Computed values

Q: What does RPBE give for Ti at the Σ17 (410)[001] symmetric tilt grain boundary in fcc Cu (one solute atom per 0.79 nm²) (remark: the same calculation in r2SCAN missed its lab check)?
A: The segregation energy at the most stable site, relative to a substitutional site in bulk Cu (negative = favorable segregation) is -0.64 eV.